Calculated properties

At the BEEF-vdW + harmonic transition-state theory on rescaled rev-vdW-DF2 geometries and vibrations level, B diffusion into the Ta(110) surface (B areal density 1.6 nm⁻², from the energetically preferred site in the top 2.15 Å to that 2.15–4.3 Å below the surface) (remark: not checked against measurements) shows a log10 k (k in s⁻¹) at 200 °C of -3.2, a log10 k (k in s⁻¹) at 300 °C of -0.4 and a log10 k (k in s⁻¹) at 400 °C of 1.6. According to r2SCAN, the Σ15 (5-12)[11-2] symmetric tilt grain boundary in fcc Ag (remark: not checked against measurements) has a work of separation from the relaxed surface energies of the pristine crystal of 1.66 J/m² and an energy per unit area to cleave the defect-free crystal along the boundary planes of 2.20 J/m². According to RPBE//rev-vdW-DF2, the decomposition of surface-bound CH₃ to surface-bound CH₂ and hydrogen adatom on Ir(111) has an activation energy (E_a) relative to the adsorbed reactant state of 0.45 eV. At the LDA level, polar orthorhombic (Pca21) ZrO2 with Ce on 6.25% of the cation sites (clamped to the polar phase's (111) plane at +2% biaxial strain, in its own lowest orientation, one quasi-random Zr30Ce2O64 cell) (remark: not checked against measurements) shows a smallest pseudocubic lattice constant of 5.088 Å, an intermediate pseudocubic lattice parameter of 5.092 Å and a maximum pseudocubic lattice parameter of 5.271 Å. According to HSE06 on r2SCAN geometries, an H atom (of a hydroxyl; nearest O at 0.978 and 1.82 Å; its O has Zn at 2.00 Å (which has 4 O), In at 2.10 Å (5 O), Zn at 2.47 Å (4 O)) at interstitial H (charge -1; as a hydroxyl; nearest metals In at 2.4 Å, In at 2.5 Å, Ga at 2.6 Å, Zn at 2.7 Å and Zn at 2.8 Å) in amorphous indium gallium zinc oxide with an atomic ratio of In:Ga:Zn = 3:1:2 (remark: such values missed their lab check, which had only other elements; a learned potential made the glass; metals trap two of the electrons, and in HSE06 such forms are almost never as stable as charge +1) has a ²H quadrupole coupling constant C_Q of 0.249 MHz and a quadrupolar asymmetry of 0.14. According to r2SCAN-D4/SMD//B3LYP-D4 with no outer waters and a literature proton hydration energy, the dissociation of [Mn(NH₃)(H₂O)₆]²⁺ into [Mn(NH₃)(OH)(H₂O)₄]⁺, H₂O and H⁺ in water (remark: the same calculation in ωB97M-V/SMD missed its lab check; the method's mean absolute error on like measurements is 4.0 log units) has an acid ionization constant (pK_a) at 25 °C of 6.5. According to HSE06 (partly with r2SCAN force constants) + T-matrix and Boltzmann transport, beryllium incorporated on the silicon sublattice in 3C-SiC (No. 216) (charge -2, defect conc. 1E20 cm-3, w/o free-carrier scattering) (remark: the same calculation in r2SCAN missed its lab check on dopants that give free carriers; the defect's scattering is probably a little low; the change in the bonds probably reaches beyond the atoms calculated) has a LTC at 300 K with a 20 nm boundary MFP of 34.5 W/m·K, a LTC at 300 K with a 100 nm boundary MFP of 93.3 W/m·K and a LTC at 300 K with a 1000 nm boundary MFP of 215 W/m·K. At the transition-state theory on HSE06-D3(BJ)//r2SCAN+rVV10 with a CCSD(T) cluster correction level, the etch step (*NH)(*O)2SiF + HF(g) + NH3(g) → (*NH)(*O)SiF2 + *OH + NH3(g) (HF breaking the Si-O back bond, with NH3 as the proton's relay; NH in place of one of the site's O neighbours) on single-silanol-terminated (101) surface of α-cristobalite SiO₂ with a hydroxyl density of 4.9 nm⁻² (1.63 nm² surface cell) (remark: r2SCAN+rVV10 missed its lab check on barriers; a barrierless path may exist; a lower adsorbed state, with the proton already passed, may exist; the products lie above the transition state; the saddle may be that of another motion) shows a log10(k/s⁻¹) for barrier crossing from the adsorbed state at 25 °C of -5.8, a log10(k/s⁻¹) for barrier crossing from the adsorbed state at 250 °C of 2.1 and a log10(k/s⁻¹) for barrier crossing from the adsorbed state at 600 °C of 6.2. According to r2SCAN, the asymmetric 48° (1̄ 1 0 2)/(1̄ 1 0 0) grain boundary in hcp Ru has a largest-hole radius (distance to nearest atomic nucleus) of 2.07 Å. According to r2SCAN+rVV10 on rev-vdW-DF2 geometries, an ordered monolayer of the thiol C12H10S (R-SH → RS* + H*, R = biphenyl-4-yl, H* on a surface anion) on Al₂O₃(0001) (α phase, clean surface) (coverage 5.11 molecules nm⁻², 2 per surface cell) (remark: this kind of calculation missed its lab check; such changes were mostly too negative) has a work function shift ΔΦ on coating (vacuum-level step, excluding band bending) of 0.66 eV. According to ωB97M-V/SMD//B3LYP-D4 with no outer waters, the [Ru(C₆H₁₂NO₄)(H₂O)₂]²⁺ complex in water (octahedral, doublet, ligand bound by 2 alcohol OH, 1 amine N and 1 carboxyl O, protonated at coordinated alcohol O ×2; ligand, in any protonation state: bicinate) has an IAO net charge q(Ru) of 1.31 e, an intrinsic atomic orbital charge on the bicinate ligand of 0.30 e, a mean IAO fragment charge per aquo ligand of 0.19 e, a partial charge on the most positive H atom from intrinsic atomic orbital analysis of 0.449 e and a Ru atomic spin density of 0.91. According to rev-vdW-DF2//r2SCAN+rVV10, the reaction SiH2Cl2(g) → SiHCl2* + H* (dissociative adsorption; SiHCl2 goes to the Si adatom and H to the Si rest atom) at an adatom and the nearest rest atom (bare Si and bare Si) on 2×2 adatom structure of clean Si(111) (1.54 nm² surface cell) (remark: r2SCAN+rVV10 missed its lab check on barriers) has an activation energy from the adsorbed state of 0.60 eV, a ΔE‡ measured from the infinitely separated reactants of 0.21 eV, a reverse reaction barrier of 1.92 eV and a maximum uphill energy along the reaction pathway, from any state to any later one of 0.60 eV. At the rev-vdW-DF2//r2SCAN+rVV10 level, the ligand transfer O* + CCl4 → O-CCl3* + Cl*, which hands Cl to a top Hf atom (originally bonded to 5 O) on bare a-HfO₂ slab (1.19 nm² surface cell) (remark: not checked against measurements; one patch of a glass that a learned potential made) shows an E_ads before reaction (negative = bound) of -0.72 eV and a product energy with respect to the separated reactants of -1.69 eV. At the r2SCAN+rVV10 on rescaled rev-vdW-DF2 geometries level, one iodine atom incorporated on the niobium sublattice of NbSi₂ at 0.7 Å below the silicon-terminated (101̄2) face (I displaced from the lattice site after relaxation) (remark: the same calculation in rev-vdW-DF2 missed its lab check on pure metals; a host atom moved far off its site) shows a formation energy of substitutional I on the Nb site relative to HI(g) − 1/2 H₂(g) and Nb(s) of 0.49 eV. At the rev-vdW-DF2 level, adsorbed WOBr₃ on W(110) (remark: this method missed its lab check on binding energies; a bond is so stretched that an adsorbate may be little more than its pieces; some starts fell apart, so it may be short-lived) shows a ΔG of adsorption at 200 °C and a pressure of 10 Pa, harmonic adsorbate model of -3.79 eV, a ΔG of adsorption at 300 °C and a pressure of 10 Pa, harmonic adsorbate model of -3.48 eV and a ΔG of adsorption at 400 °C and a pressure of 10 Pa, harmonic adsorbate model of -3.17 eV. According to optB88-vdW//rev-vdW-DF2, SiOCH(CH₂N(CH₃)₂)(CH₃) adsorbed on the Ni(111) surface (remark: the same calculation in rev-vdW-DF2 missed its lab check) has a formation energy referenced to gas-phase CH₄, NH₃, H₂O, SiH₄ and H₂ of 1.72 eV. According to rev-vdW-DF2, Al(C₂H₅)Cl₂* → Al(C₂H₅)Cl* + Cl* on Al/Rh-terminated RhAl(110) has a d_TS(Al-Cl), breaking bond of 2.98 Å, a magnitude of the imaginary frequency at the transition state in the rigid-slab approximation of 20 cm-1, a transition-state net Bader charge of the adsorbate of -0.07 e and a ZPE(TS) − ZPE(reactant state) of -0.01 eV. At the ωB97M-V//ωB97X-D3(BJ) level, the gas-phase EI fragmentation HOCO + e⁻ → [CO₂]⁺ + H + 2e⁻ (parent molecule: hydroxyformyl radical) (remark: not checked against measurements) shows a thermodynamic threshold (T = 0 K) of 13.64 eV. According to HSE06, the O-site N dopant in a-Ga₂O₃ (site: O, original bonds: O–Ga 1.83 Å, O–Ga 1.91 Å, O–Ga 1.92 Å) (remark: a learned potential made the glass; not checked against measurements, and a related check on crystals missed; one site in one model) has an ε(+1/−1) − E_v of 1.68 eV. At the ωB97M-V/SMD//B3LYP-D4 with no outer waters level, the [SnCl₂(OH)₃(H₂O)]⁻ anion in water (singlet octahedral complex) shows a minimum Sn–Cl Wiberg bond order of 0.56, a maximum Sn–Cl Wiberg bond index of 0.61, a WBI_min(Sn–OH) of 0.57, a largest Sn–hydroxide Wiberg bond order of 0.58 and a WBI for the Sn–O_water bond of 0.23. At the r2SCAN level, an O atom (bonded to 2 Ga and 1 Zn; 3.50 Å from the defect) at interstitial H (charge +1; as a hydroxyl; nearest metals Ga at 2.4 Å, Zn at 2.5 Å, Zn at 2.8 Å, Zn at 2.9 Å and Zn at 2.9 Å) in amorphous In-Ga-Zn oxide (In:Ga:Zn = 1:3:2) (remark: not checked against measurements; a learned potential made the glass; without the cell's charged background, about 0.2 eV higher per unit of positive charge; with the core hole its sign may differ) shows an initial-state O 1s core-level binding energy shift relative to the O average in the defect-free film of -0.18 eV and an O 1s binding energy shift in the initial-state approximation, relative to the same atom without the defect of -0.01 eV. At the rev-vdW-DF2 level, an ordered monolayer of the amine C18H39N (R-NH2 → RNH2*, R = octadecyl) on (001) face of bare monoclinic WO₃ (coverage 3.69 molecules nm⁻², 2 per surface cell) (remark: not checked against measurements) shows a per-molecule reaction energy ΔE_r (from the uncoated surface and gaseous reactant, ΔE_r < 0 favorable) of -2.98 eV and a ΔE_rxn per unit area (vs uncoated surface + gas, negative if exothermic) of -11.0 eV/nm². According to RPBE//rev-vdW-DF2, CH₂CHCH* → CHCHCH* + H* on Al/Ir-terminated IrAl(110) (remark: not checked against measurements) has a reaction energy with each species adsorbed separately of -0.44 eV. According to PBEsol, zinc in an interstitial position in CoSi₂ (No. 225) (remark: not checked against measurements) has a formation energy above that of the most favorable Zn site, at the Co-rich extreme where the formation energy of a native defect falls to zero of 0.66 eV, a formation energy above that of the most favorable Zn site, at the Si-rich extreme where the formation energy of a native defect falls to zero of 1.25 eV and a ΔE_f relative to the most stable Zn site (midpoint chemical potentials) of 0.82 eV.